Calculated properties

Task: estimate the r²SCAN+rVV10 with HSE06 band edges result for F replacing Se in CdZnSe2 [Cm] (Wyckoff site 2a, (x, y, z) = (0.44, 0, 0.79), atomic chemical potentials minimizing the defect formation energy).
Answer: E_form (EF at midgap) 0.93 eV

Task: estimate the r²SCAN result for the (010) surface of LuNiSn4 [Cmmm] (ending in half a plane of Sn over Lu).
Answer: workfunction 4.27 eV